Relaxed structures from a DFT study of interstitial H near the interface of SiO2 on the polar faces of 4H-SiC (model 3)

They can include metastable forms and reference structures, such as a clean host or a free molecule. Learned potentials proposed many of the starting structures, and made any amorphous part.

A periodic cell (C91H9O62Si119, charge +1), relaxed in r2SCAN:
281
Lattice="11.0972 0 0 -0.4268 11.089 0 -0.2774 0.1456 26.3739" pbc="T T T"
C 4.124 4.497 0.586
C 3.274 7.489 0.569
C 0.036 0.065 0.734
C 8.031 0.796 0.657
C 5.03 1.533 0.683
C 1.957 2.194 0.74
C 10.13 3.022 0.717
C 7.138 3.771 0.666
C 6.306 6.711 0.737
C 5.506 9.652 0.66
C 1.15 5.239 0.763
C 9.306 5.981 0.809
C 0.336 8.199 0.779
C 8.504 8.991 0.801
C 2.416 10.424 0.826
Si 3.715 2.755 1.219
Si 2.88 5.743 1.236
Si 9.768 1.272 1.258
Si 6.738 2.033 1.294
Si 0.723 3.501 1.328
Si 8.847 4.245 1.31
Si 5.849 4.982 1.285
Si -0.097 6.498 1.338
Si 8.014 7.214 1.312
Si 5.011 7.948 1.278
Si 2.04 8.671 1.346
Si 4.191 10.893 1.264
Si 10.218 9.467 1.38
Si 7.168 10.194 1.351
Si 1.622 0.551 1.606
C 9.726 1.281 3.188
C 6.724 2.022 3.186
C 3.72 2.755 3.152
C 0.746 3.493 3.223
C 8.851 4.234 3.207
C 5.863 4.973 3.179
C 2.919 5.704 3.152
C 7.967 7.214 3.202
C 4.999 7.941 3.182
C 2.044 8.666 3.239
C 7.158 10.166 3.227
C 4.167 10.892 3.184
C -0.117 6.437 3.257
C 10.164 9.43 3.263
C 1.61 0.534 3.398
Si 6.297 0.303 3.841
Si 8.43 2.504 3.832
Si 5.434 3.25 3.813
Si 2.462 3.983 3.827
Si 7.567 5.463 3.835
Si 4.612 6.209 3.827
Si 6.694 8.446 3.842
Si 3.341 1.044 3.879
Si 0.309 1.782 3.903
Si 10.548 4.682 3.875
Si 1.78 6.95 3.862
Si 9.583 7.774 3.867
Si 3.752 9.182 3.853
Si 0.761 9.883 3.942
Si 8.865 10.669 3.866
H 0.058 6.986 4.203
C 6.298 0.293 5.733
C 8.434 2.51 5.729
C 5.44 3.253 5.712
C 2.461 3.996 5.727
C 7.575 5.473 5.727
C 4.588 6.214 5.721
C 1.618 6.946 5.744
C 9.709 7.695 5.749
C 6.716 8.427 5.733
C 3.738 9.173 5.746
C 3.326 1.041 5.763
C 0.318 1.784 5.78
C 10.57 4.736 5.755
C 0.757 9.895 5.809
C 8.865 10.648 5.756
Si 1.61 0.551 6.407
Si 9.71 1.284 6.387
Si 6.721 2.02 6.352
Si 3.742 2.767 6.371
Si 0.76 3.505 6.392
Si 8.856 4.238 6.364
Si 5.863 4.977 6.352
Si 2.895 5.708 6.382
Si -0.1 6.455 6.407
Si 7.993 7.195 6.374
Si 5.011 7.935 6.374
Si 2.043 8.674 6.413
Si 10.138 9.42 6.415
Si 7.152 10.149 6.372
Si 4.171 10.894 6.385
C 6.719 2.016 8.23
C 3.732 2.769 8.248
C 8.869 4.245 8.238
C 5.861 4.982 8.233
C 8.011 7.2 8.249
C 1.603 0.55 8.295
C 9.714 1.277 8.257
C 0.76 3.51 8.273
C 2.881 5.721 8.264
C -0.091 6.475 8.278
C 5.008 7.93 8.257
C 2.034 8.671 8.295
C 10.142 9.416 8.298
C 7.155 10.138 8.255
C 4.161 10.888 8.261
Si 7.152 3.749 8.842
Si 10.987 0.056 8.936
Si 8.006 0.78 8.868
Si 5.002 1.533 8.877
Si 2.04 2.279 8.925
Si 10.144 2.999 8.882
Si 4.152 4.484 8.894
Si 1.181 5.234 8.921
Si 9.294 5.976 8.889
Si 6.304 6.708 8.875
Si 3.306 7.436 8.929
Si 8.439 8.914 8.927
Si 5.443 9.655 8.89
Si 2.457 10.4 8.922
Si 0.328 8.198 8.953
C 7.999 0.767 10.737
C 7.158 3.753 10.701
C 6.314 6.712 10.749
C 10.979 0.062 10.842
C 4.991 1.533 10.757
C 2.041 2.286 10.829
C 10.145 2.991 10.757
C 4.142 4.487 10.783
C 1.173 5.24 10.814
C 9.315 5.982 10.768
C 3.295 7.431 10.833
C 8.452 8.903 10.835
C 5.439 9.647 10.771
C 2.452 10.404 10.812
C 0.333 8.208 10.867
Si 6.718 2.019 11.292
Si 8.876 4.244 11.319
Si 5.871 4.983 11.317
Si 1.603 0.557 11.448
Si 9.663 1.29 11.436
Si 0.736 3.514 11.421
Si 8.02 7.158 11.446
Si 5.02 7.917 11.4
Si 7.15 10.136 11.396
Si 4.168 10.889 11.399
Si 3.758 2.777 11.476
Si 2.869 5.701 11.485
Si -0.09 6.477 11.473
Si 2.047 8.696 11.501
Si 10.145 9.436 11.525
C 6.713 2 13.1
C 8.902 4.256 13.138
C 5.853 4.989 13.13
C 1.603 0.591 13.327
C 0.706 3.521 13.297
C 5.025 7.884 13.271
C 7.137 10.112 13.268
C 4.187 10.886 13.278
C 9.61 1.301 13.358
C 2.863 5.679 13.44
C -0.066 6.489 13.389
C 8.024 7.113 13.37
C 2.078 8.725 13.432
C 3.789 2.784 13.452
C 10.152 9.463 13.484
Si 6.32 0.335 13.781
Si 3.358 1.027 13.925
Si 0.236 1.797 13.852
Si 8.28 2.656 13.869
Si 5.645 3.303 13.9
Si 10.509 4.761 13.896
Si 7.533 5.267 13.892
Si 4.63 6.142 13.875
Si 6.736 8.355 13.856
Si 1.649 6.999 14.044
Si 9.712 7.686 14.026
Si 3.851 9.164 13.972
Si 8.774 10.663 14.008
Si 2.385 3.917 14.051
Si 0.804 9.996 14.077
C 7.161 3.731 15.118
O 6.441 0.556 15.395
O 3.422 0.848 15.547
O 0.088 1.869 15.463
O 10.201 4.826 15.524
O 4.852 5.94 15.485
H 9.699 7.653 15.509
O 6.696 8.254 15.48
O 4.22 9.15 15.602
O 8.452 10.679 15.64
O 2.047 3.639 15.682
O 1.777 7.201 15.677
O 1.014 10.246 15.721
H 7.167 3.725 16.203
Si 1.012 2.649 16.533
Si 5.54 8.749 16.506
Si 7.104 11.104 16.462
Si 2.401 0.169 16.603
Si 10.506 4.883 17.112
Si 4.704 6.046 17.084
Si 1.862 6.755 17.233
O 1.704 1.447 17.346
O 6.292 9.954 17.29
O 7.906 1.207 17.466
O 0.002 3.432 17.523
O 0.577 5.882 17.499
O 3.169 5.859 17.493
O 5.194 7.537 17.517
O 5.515 4.871 17.813
O 2.732 10.531 17.815
O 9.314 5.488 18.033
O 1.834 7.854 18.419
Si 7.604 1.668 18.963
O 7.041 3.18 19.017
Si 5.729 4.104 19.217
Si 9.628 6.271 19.448
O 10.51 7.649 19.423
Si 2.589 10.53 19.429
O 4.471 3.174 19.635
O 6.538 0.676 19.694
Si 0.911 8.221 19.713
O 9.002 1.612 19.781
O 1.162 9.831 19.837
O 3.839 9.612 19.924
O 8.182 6.679 20.024
O 3.076 0.934 20.069
O 5.989 5.212 20.365
O 10.425 5.176 20.362
O 5.884 7.869 20.515
Si 3.857 2.176 20.765
Si 6.777 6.554 20.797
Si 4.782 8.932 21.044
O 1.359 7.62 21.164
Si 6.287 0.596 21.305
Si 9.056 1.695 21.386
O 5.04 1.545 21.681
O 2.929 3.039 21.764
O 9.405 3.194 21.838
Si 10.358 4.493 21.821
O 5.585 10.155 21.765
O 10.143 0.672 21.998
O 7.617 1.221 21.992
O 2.796 5.692 22.091
O 3.819 8.123 22.054
Si 2.47 7.27 22.284
O 0.695 4.13 22.447
O 7.117 6.402 22.383
Si 2.296 4.246 22.617
O 9.658 5.564 22.792
O 8.746 9.641 23.244
Si 8.269 6.009 23.432
Si 9.51 11.062 23.427
O 2.016 7.59 23.853
O -0.119 11.016 24.105
O 2.705 4.192 24.207
O 8.682 7.286 24.322
Si 8.066 8.748 24.407
O 9.045 0.829 24.466
O 7.778 4.936 24.514
O 6.459 8.625 24.519
O 5.287 4.128 24.599
O 7.166 2.442 24.653
O 3.962 9.119 24.676
O 5.963 11.116 24.657
O 4.093 6.409 24.751
Si 3.176 7.733 25.024
Si 3.923 4.823 25.085
Si 7.603 0.998 25.172
Si 6.769 3.886 25.181
Si 5.389 9.684 25.172
Si 0.824 0.4 25.545
O 1.362 1.975 25.697
O 8.547 9.449 25.781
O 1.747 10.555 25.779
H 4.76 1.661 25.958
H 9.886 3.191 25.992
H 0.798 5.388 26.037
H 6.039 6.854 26.016
H 9.085 6.143 26.091
H 0.053 8.343 26.054

A periodic cell (C91H9O62Si119, net moment 1 μB), relaxed in r2SCAN:
281
Lattice="11.0972 0 0 -0.4268 11.089 0 -0.2774 0.1456 26.3739" pbc="T T T"
C 4.121 4.48 0.576
C 3.263 7.473 0.578
C 0.029 0.041 0.74
C 8.023 0.777 0.663
C 5.021 1.51 0.682
C 1.952 2.17 0.736
C 10.119 2.999 0.716
C 7.125 3.752 0.659
C 1.143 5.205 0.712
C 6.3 6.699 0.746
C 5.5 9.634 0.667
C 9.276 5.952 0.764
C 0.323 8.162 0.777
C 8.499 8.973 0.811
C 2.405 10.394 0.84
Si 3.71 2.739 1.212
Si 2.861 5.717 1.229
Si 9.763 1.251 1.266
Si 6.728 2.016 1.296
Si 0.717 3.484 1.317
Si 8.836 4.229 1.305
Si 5.841 4.97 1.287
Si -0.126 6.438 1.325
Si 8.017 7.193 1.329
Si 5.001 7.93 1.289
Si 4.181 10.872 1.274
Si 2.018 8.64 1.374
Si 10.22 9.435 1.396
Si 7.164 10.174 1.362
Si 1.616 0.533 1.612
C 3.72 2.747 3.142
C 2.885 5.698 3.132
C 9.722 1.264 3.193
C 6.717 2.011 3.186
C 0.738 3.484 3.213
C 8.839 4.222 3.199
C 5.85 4.97 3.179
C -0.126 6.434 3.203
C 8.006 7.207 3.216
C 4.999 7.931 3.188
C 7.156 10.154 3.235
C 4.16 10.874 3.189
C 2.026 8.632 3.275
C 10.17 9.414 3.274
C 1.609 0.53 3.401
Si 6.293 0.29 3.845
Si 8.429 2.497 3.828
Si 5.43 3.247 3.807
Si 2.455 3.977 3.807
Si 10.547 4.717 3.84
Si 7.566 5.466 3.825
Si 4.571 6.203 3.813
Si 1.586 6.875 3.796
Si 6.714 8.423 3.841
Si 3.341 1.041 3.873
Si 0.304 1.782 3.901
Si 9.719 7.683 3.861
Si 3.733 9.156 3.854
Si 0.76 9.871 3.939
Si 8.872 10.642 3.868
C 6.308 0.306 5.738
C 8.43 2.506 5.728
C 5.441 3.257 5.712
C 2.463 3.961 5.718
C 10.543 4.716 5.739
C 7.571 5.473 5.724
C 4.573 6.213 5.717
C 1.547 6.708 5.655
C 6.715 8.424 5.738
C 3.789 9.197 5.742
C 3.335 1.056 5.756
C 0.31 1.798 5.781
C 9.719 7.69 5.757
C 0.717 9.946 5.803
C 8.864 10.641 5.762
H 1.838 7.717 5.931
Si 6.724 2.027 6.349
Si 5.861 4.984 6.343
Si 1.616 0.587 6.42
Si 9.709 1.282 6.381
Si 3.746 2.765 6.365
Si 0.747 3.512 6.378
Si 8.848 4.231 6.351
Si 2.896 5.659 6.366
Si -0.139 6.425 6.38
Si 8.002 7.199 6.363
Si 5.01 7.93 6.373
Si 10.134 9.411 6.415
Si 7.151 10.15 6.37
Si 4.181 10.927 6.401
Si 2.188 9.276 6.652
C 6.723 2.032 8.233
C 8.869 4.255 8.236
C 5.861 4.994 8.233
C 8.012 7.209 8.249
C 1.593 0.585 8.319
C 9.712 1.287 8.259
C 3.734 2.78 8.253
C 0.758 3.527 8.27
C 2.88 5.73 8.257
C -0.092 6.483 8.27
C 5.007 7.942 8.262
C 10.146 9.428 8.305
C 7.158 10.146 8.259
C 4.188 10.915 8.29
C 2.037 8.692 8.38
Si 7.156 3.763 8.839
Si 10.985 0.072 8.941
Si 8.005 0.79 8.866
Si 5.013 1.554 8.888
Si 2.036 2.304 8.93
Si 10.144 3.011 8.876
Si 4.152 4.497 8.89
Si 1.177 5.25 8.912
Si 9.296 5.986 8.882
Si 6.307 6.72 8.871
Si 3.31 7.44 8.929
Si 8.442 8.922 8.924
Si 5.45 9.669 8.898
Si 2.469 10.451 8.942
Si 0.321 8.202 8.953
C 8 0.78 10.741
C 7.16 3.766 10.704
C 4.995 1.552 10.77
C 2.044 2.307 10.839
C 10.146 3.003 10.758
C 4.144 4.503 10.786
C 1.173 5.255 10.815
C 9.316 5.994 10.769
C 6.316 6.725 10.751
C 3.299 7.443 10.84
C 8.453 8.915 10.839
C 5.441 9.66 10.782
C 2.456 10.434 10.838
C 10.981 0.075 10.853
C 0.332 8.221 10.873
Si 6.722 2.034 11.296
Si 8.878 4.257 11.317
Si 5.873 4.997 11.315
Si 9.664 1.304 11.435
Si 0.736 3.53 11.421
Si 8.022 7.17 11.443
Si 5.022 7.929 11.402
Si 7.152 10.149 11.398
Si 4.172 10.908 11.409
Si 1.604 0.578 11.457
Si 3.759 2.795 11.481
Si 2.869 5.714 11.483
Si -0.088 6.49 11.472
Si 2.049 8.714 11.499
Si 10.146 9.449 11.525
C 6.716 2.013 13.106
C 8.904 4.27 13.139
C 5.855 5.002 13.132
C 1.603 0.608 13.339
C 0.706 3.535 13.303
C 5.027 7.896 13.276
C 7.14 10.125 13.274
C 4.192 10.9 13.292
C 9.611 1.315 13.363
C 2.863 5.692 13.444
C -0.064 6.502 13.393
C 8.027 7.125 13.372
C 2.08 8.738 13.438
C 3.791 2.799 13.462
C 10.153 9.475 13.489
Si 6.324 0.349 13.787
Si 3.36 1.041 13.933
Si 0.236 1.812 13.856
Si 8.284 2.67 13.872
Si 5.647 3.317 13.903
Si 10.511 4.775 13.895
Si 7.536 5.282 13.891
Si 4.631 6.154 13.873
Si 6.739 8.367 13.856
Si 1.649 7.012 14.044
Si 9.714 7.698 14.027
Si 3.854 9.177 13.976
Si 8.778 10.676 14.01
Si 2.386 3.931 14.055
Si 0.805 10.009 14.079
C 7.165 3.747 15.121
O 6.447 0.57 15.404
O 0.084 1.883 15.469
O 10.205 4.838 15.526
O 4.849 5.953 15.485
H 9.699 7.663 15.51
O 6.702 8.264 15.483
O 3.422 0.861 15.557
O 4.223 9.156 15.611
O 8.458 10.688 15.646
O 2.045 3.652 15.69
O 1.773 7.208 15.683
O 1.011 10.257 15.726
H 7.171 3.743 16.206
Si 1.009 2.66 16.536
Si 5.546 8.756 16.508
Si 7.11 11.112 16.466
Si 2.397 0.18 16.606
Si 10.506 4.892 17.112
Si 4.707 6.055 17.082
Si 1.861 6.763 17.237
O 6.298 9.961 17.294
O 1.701 1.458 17.352
O 7.915 1.21 17.475
O -0.003 3.441 17.529
O 0.582 5.884 17.509
O 3.173 5.875 17.501
O 5.205 7.542 17.52
O 5.513 4.868 17.802
O 2.724 10.536 17.818
O 9.311 5.501 18.027
O 1.828 7.86 18.424
Si 7.608 1.673 18.97
O 7.045 3.187 19.018
Si 5.727 4.103 19.207
O 10.505 7.649 19.432
Si 2.585 10.529 19.431
Si 9.623 6.27 19.45
O 4.472 3.166 19.619
O 6.535 0.685 19.695
Si 0.907 8.221 19.722
O 9.002 1.613 19.792
O 1.158 9.832 19.843
O 3.837 9.613 19.92
O 8.175 6.673 20.026
O 3.071 0.935 20.068
O 10.421 5.164 20.347
O 5.973 5.217 20.351
O 5.882 7.871 20.52
Si 3.853 2.179 20.758
Si 6.768 6.55 20.799
Si 4.778 8.934 21.047
O 1.355 7.62 21.17
Si 6.282 0.603 21.308
Si 9.057 1.69 21.4
O 5.032 1.551 21.678
O 2.921 3.051 21.741
O 9.416 3.187 21.845
Si 10.358 4.494 21.816
O 5.58 10.162 21.76
O 10.129 0.653 22.008
O 7.608 1.232 21.993
O 2.797 5.698 22.087
O 3.811 8.13 22.052
Si 2.466 7.274 22.297
O 0.696 4.142 22.441
O 7.099 6.378 22.379
Si 2.298 4.252 22.615
O 9.65 5.579 22.761
O 8.726 9.628 23.251
Si 8.259 5.989 23.426
Si 9.496 11.044 23.443
O 2.005 7.592 23.856
O -0.132 10.991 24.113
O 2.713 4.178 24.195
O 8.658 7.269 24.312
Si 8.047 8.731 24.417
O 9.029 0.824 24.464
O 7.796 4.881 24.48
O 6.44 8.603 24.515
O 5.293 4.147 24.577
O 7.126 2.412 24.655
O 4.071 6.405 24.746
O 3.95 9.11 24.68
O 5.959 11.089 24.657
Si 3.158 7.729 25.044
Si 3.924 4.818 25.087
Si 7.589 0.979 25.185
Si 6.762 3.868 25.179
Si 5.378 9.664 25.185
Si 0.816 0.372 25.559
O 1.358 1.947 25.69
O 8.528 9.433 25.785
O 1.737 10.524 25.789
H 4.755 1.633 25.957
H 9.873 3.165 25.991
H 0.813 5.331 25.987
H 9.012 6.106 26.05
H 6.041 6.847 26.025
H 0.058 8.336 26.053

A periodic cell (C91H9O62Si119, charge +1), relaxed in HSE06:
281
Lattice="11.0972 0 0 -0.4268 11.089 0 -0.2774 0.1456 26.3739" pbc="T T T"
C 4.121 4.487 0.598
C 3.275 7.48 0.582
C 8.032 0.786 0.676
C 5.027 1.523 0.703
C 1.955 2.178 0.75
C 10.126 3.009 0.734
C 7.131 3.761 0.677
C 1.152 5.214 0.74
C 5.507 9.644 0.683
C 0.038 0.051 0.754
C 9.29 5.963 0.79
C 6.31 6.707 0.765
C 0.333 8.169 0.793
C 8.511 8.976 0.818
C 2.412 10.411 0.834
Si 3.712 2.748 1.232
Si 2.869 5.732 1.239
Si 9.769 1.259 1.276
Si 6.736 2.025 1.306
Si 0.724 3.491 1.334
Si 8.842 4.238 1.317
Si 5.845 4.977 1.297
Si 8.026 7.202 1.345
Si 5.01 7.939 1.295
Si 4.188 10.882 1.28
Si -0.111 6.449 1.35
Si 2.032 8.656 1.358
Si 10.228 9.443 1.406
Si 7.175 10.18 1.366
Si 1.624 0.541 1.621
C 9.728 1.271 3.203
C 6.724 2.019 3.198
C 3.72 2.758 3.165
C 0.745 3.492 3.23
C 8.849 4.232 3.215
C 5.856 4.977 3.192
C 2.896 5.713 3.158
C -0.099 6.447 3.242
C 8.016 7.211 3.233
C 5.01 7.939 3.198
C 7.167 10.159 3.241
C 4.168 10.886 3.199
C 2.045 8.656 3.257
C 10.18 9.419 3.29
C 1.616 0.539 3.414
Si 6.302 0.296 3.843
Si 8.435 2.503 3.832
Si 5.434 3.253 3.814
Si 2.456 3.994 3.817
Si 10.557 4.723 3.848
Si 7.572 5.47 3.832
Si 4.587 6.214 3.819
Si 1.626 6.914 3.778
Si 6.725 8.431 3.844
Si 3.749 9.169 3.849
Si 3.346 1.048 3.882
Si 0.308 1.787 3.903
Si 9.722 7.688 3.87
Si 0.772 9.886 3.935
Si 8.879 10.648 3.871
H 0.845 7.797 5.547
C 6.306 0.297 5.737
C 8.431 2.503 5.731
C 5.436 3.26 5.715
C 2.446 4.027 5.727
C 10.553 4.71 5.747
C 7.566 5.475 5.73
C 4.565 6.231 5.721
C 1.564 6.971 5.72
C 6.725 8.428 5.739
C 3.327 1.055 5.77
C 0.319 1.783 5.783
C 9.725 7.68 5.772
C 3.765 9.188 5.751
C 0.776 9.893 5.823
C 8.874 10.641 5.763
Si 6.719 2.024 6.349
Si 5.856 4.984 6.348
Si 1.612 0.564 6.408
Si 9.71 1.281 6.385
Si 3.738 2.785 6.369
Si 0.75 3.503 6.389
Si 8.839 4.228 6.358
Si 2.9 5.718 6.391
Si -0.179 6.388 6.431
Si 7.998 7.197 6.369
Si 5.027 7.941 6.376
Si 10.139 9.415 6.425
Si 7.158 10.149 6.372
Si 4.184 10.918 6.386
Si 2.121 8.768 6.473
C 6.716 2.021 8.227
C 3.727 2.779 8.246
C 8.865 4.247 8.234
C 5.855 4.99 8.229
C 8.011 7.203 8.248
C 1.603 0.556 8.297
C 9.714 1.279 8.255
C 0.757 3.514 8.271
C 2.868 5.739 8.258
C -0.095 6.469 8.287
C 5.009 7.937 8.258
C 2.041 8.679 8.316
C 10.145 9.419 8.304
C 7.156 10.141 8.255
C 4.162 10.897 8.263
Si 7.148 3.754 8.835
Si 10.986 0.061 8.937
Si 8.005 0.784 8.863
Si 5.001 1.544 8.874
Si 2.037 2.286 8.924
Si 10.14 3.002 8.877
Si 4.148 4.492 8.887
Si 1.174 5.233 8.924
Si 9.284 5.975 8.892
Si 6.306 6.714 8.87
Si 3.315 7.442 8.938
Si 8.439 8.916 8.926
Si 5.446 9.663 8.888
Si 2.461 10.42 8.934
Si 0.322 8.199 8.954
C 7.999 0.772 10.728
C 10.144 2.994 10.749
C 7.156 3.758 10.691
C 6.314 6.719 10.74
C 10.979 0.068 10.839
C 4.988 1.54 10.75
C 2.041 2.293 10.824
C 4.137 4.496 10.773
C 1.173 5.245 10.811
C 9.314 5.986 10.765
C 3.296 7.436 10.833
C 8.453 8.906 10.831
C 5.439 9.653 10.766
C 2.452 10.412 10.814
C 0.335 8.212 10.862
Si 6.717 2.024 11.278
Si 8.875 4.248 11.308
Si 5.869 4.989 11.301
Si 1.601 0.566 11.442
Si 9.661 1.296 11.428
Si 0.733 3.518 11.413
Si 8.019 7.161 11.439
Si 5.022 7.922 11.393
Si 7.151 10.141 11.386
Si 4.171 10.897 11.395
Si 3.756 2.784 11.47
Si 2.868 5.706 11.482
Si -0.09 6.481 11.468
Si 2.047 8.702 11.498
Si 10.145 9.442 11.518
C 6.712 2.003 13.082
C 8.904 4.261 13.123
C 5.851 4.994 13.11
C 1.603 0.6 13.317
C 9.605 1.309 13.347
C 0.704 3.528 13.286
C 5.026 7.887 13.258
C 7.138 10.115 13.254
C 4.189 10.892 13.271
C 3.792 2.791 13.441
C 2.861 5.684 13.431
C -0.064 6.496 13.379
C 8.024 7.111 13.356
C 2.08 8.732 13.424
C 10.153 9.468 13.47
Si 6.324 0.34 13.769
Si 0.234 1.806 13.838
Si 8.277 2.663 13.85
Si 6.738 8.357 13.838
Si 3.358 1.033 13.916
Si 5.647 3.309 13.878
Si 10.508 4.769 13.887
Si 7.531 5.269 13.87
Si 4.63 6.145 13.861
Si 2.384 3.921 14.037
Si 1.648 7.007 14.036
Si 9.711 7.691 14.01
Si 3.857 9.169 13.961
Si 8.775 10.668 13.993
Si 0.805 10.004 14.066
C 7.158 3.737 15.089
O 6.458 0.565 15.379
O 0.083 1.88 15.446
O 3.418 0.85 15.534
O 10.198 4.841 15.512
O 4.857 5.936 15.465
H 9.693 7.664 15.49
O 6.708 8.253 15.458
O 4.235 9.147 15.585
O 8.458 10.678 15.622
O 2.044 3.641 15.661
O 1.773 7.213 15.667
O 1.011 10.258 15.705
H 7.16 3.732 16.173
Si 7.114 11.103 16.446
Si 1.007 2.659 16.513
Si 5.554 8.744 16.484
Si 2.393 0.179 16.591
Si 10.508 4.896 17.099
Si 4.71 6.045 17.064
Si 1.863 6.768 17.223
O 1.698 1.459 17.324
O 6.303 9.95 17.263
O 7.918 1.196 17.456
O 0 3.443 17.501
O 0.587 5.885 17.48
O 3.175 5.881 17.471
O 5.215 7.53 17.49
O 5.506 4.858 17.788
O 2.714 10.543 17.808
O 9.327 5.505 18.025
O 1.829 7.855 18.416
Si 7.611 1.663 18.95
O 7.043 3.172 18.986
Si 5.735 4.098 19.193
Si 9.627 6.282 19.445
O 10.518 7.653 19.426
Si 2.585 10.537 19.423
O 4.48 3.173 19.623
O 6.541 0.68 19.677
Si 0.917 8.224 19.716
O 9.004 1.597 19.772
O 1.165 9.832 19.835
O 3.838 9.622 19.911
O 8.18 6.703 20
O 3.072 0.943 20.057
O 6.005 5.214 20.325
O 10.406 5.185 20.363
O 5.873 7.864 20.509
Si 3.858 2.181 20.753
Si 6.779 6.556 20.776
Si 4.781 8.938 21.03
O 1.367 7.627 21.165
Si 6.289 0.6 21.286
Si 9.063 1.677 21.377
O 5.037 1.541 21.661
O 2.939 3.055 21.748
O 5.592 10.16 21.738
O 9.442 3.167 21.816
Si 10.362 4.485 21.814
O 10.126 0.641 22.004
O 7.613 1.231 21.971
O 3.816 8.143 22.045
O 2.806 5.705 22.091
Si 2.478 7.281 22.288
O 0.708 4.146 22.425
O 7.121 6.38 22.355
Si 2.306 4.257 22.608
O 9.644 5.526 22.798
O 8.766 9.623 23.276
Si 8.255 5.987 23.422
Si 9.507 11.052 23.446
O 2.034 7.593 23.857
O -0.122 11.035 24.122
O 2.708 4.191 24.196
O 8.668 7.264 24.304
Si 8.077 8.73 24.431
O 9.031 0.81 24.476
O 7.746 4.923 24.501
O 6.472 8.628 24.545
O 5.273 4.104 24.615
O 7.162 2.43 24.674
O 3.975 9.104 24.696
O 5.956 11.109 24.684
O 4.091 6.395 24.769
Si 3.183 7.723 25.038
Si 3.917 4.811 25.095
Si 7.597 0.989 25.192
Si 6.757 3.873 25.193
Si 5.395 9.675 25.198
Si 0.823 0.396 25.567
O 1.363 1.966 25.727
O 8.564 9.404 25.812
O 1.745 10.556 25.804
H 4.757 1.651 25.979
H 9.882 3.176 26.01
H 0.818 5.344 26.016
H 6.053 6.856 26.044
H 9.034 6.128 26.074
H 0.052 8.331 26.07
